First-principles data

At the SevenNet-l3i5 (machine-learned potential) level, Br incorporated on the S sublattice (Br_S) (next to 4 Ba and 2 La) in La3Ba5S8 (space group R-3m) (on 1 of 16 sublattice sites) shows a substitution energy of 1.16 eV.
At the SCAN+rVV10 level, C substituting for N in Al2NP (space group P-4m2) (1 in 8) (remark: doubtful: it includes the strain energy of another functional's geometry) shows a substitution energy of 3.07 eV.
At the DFT (r2SCAN) level, Sb incorporated on the Ti sublattice (Sb_Ti) in TiCu2Rb2S4 (space group P4_2/mcm) (on 1 of 4 sublattice sites) shows a substitution energy of 6.07 eV.
At the DFT (LDA) level, As substituting for Sn (next to 4 Ag, 2 Cu and 8 Ni) in Ni8AgCu3Sn4 (space group P4/mmm) (1 in 8) (remark: doubtful: it includes the strain energy of another functional's geometry) shows a substitution energy of -0.04 eV.
At the DFT (r2SCAN) level, Au incorporated on the Pt sublattice (Au_Pt) in Pt2B (space group P6_3/mmc) (on 1 of 16 sublattice sites) shows a substitution energy of 0.65 eV.
At the PET-OMat-S+D3(BJ) (machine-learned potential) level, La incorporated on the Hf sublattice (La_Hf) in HfS3 (space group P2_1/m) (on 1 of 8 sublattice sites) shows a substitution energy of 0.14 eV.
According to DFT (r2SCAN), Zn substituting for Al in YAlGeO5 (space group Pbam) (1 in 4) has a substitution energy of 6.41 eV.
According to DFT-PBEsol, In incorporated on the Ta sublattice (In_Ta) in rock-salt TaC (space group Fm-3m) (on 1 of 27 sublattice sites) has a substitution energy of 5.09 eV.
At the DFT (LDA) level, Si substituting for Ge (site 2 of 3) in Sr2Pd3InGe4 (space group C222) (1 in 12) (remark: doubtful: it includes the strain energy of another functional's geometry) shows a substitution energy of -0.13 eV.
According to DFT (LDA), Sn incorporated on the Al sublattice (Sn_Al) (12-fold site) in G-phase Al16Ni7Ti6 (on 1 of 16 sublattice sites) (remark: doubtful: it includes the strain energy of another functional's geometry) has a substitution energy of 1.01 eV.
According to PET-OMat-S (machine-learned potential), Au incorporated on the Pd sublattice (Au_Pd) (site 1 of 3) in Ni2Pd4Ge2Si (space group Amm2) (on 1 of 16 sublattice sites) has a substitution energy of 1.00 eV.
At the MACE-MPA-0 (machine-learned potential) level, P substituting for Se in Ti5Se4 (space group I4/m) (1 in 12) shows a substitution energy of 0.20 eV.
According to DFT (r2SCAN), In incorporated on the Sn sublattice (In_Sn) in TaSnTiSe6 (space group P3m1) (on 1 of 4 sublattice sites) (remark: doubtful: it includes the strain energy of another functional's geometry) has a substitution energy of 0.00 eV.
At the DFT-PBEsol level, Bi incorporated on the P sublattice (Bi_P) in ZnSiPAs (space group I2_12_12_1) (on 1 of 8 sublattice sites) shows a substitution energy of 1.66 eV.
According to DFT-PBEsol, Cl incorporated on the Br sublattice (Cl_Br) (next to 3 Sc and 1 Y) in Sc2Y2BBr5 (space group C2/m) (on 1 of 15 sublattice sites) has a substitution energy of -0.38 eV.
According to hybrid DFT (HSE06), a substitutional Ir dopant (Ir_Sn) in alpha-Sn (space group Fd-3m) (on 1 of 32 sublattice sites) (remark: doubtful: it includes the strain energy of another functional's geometry) has a substitution energy of 1.56 eV.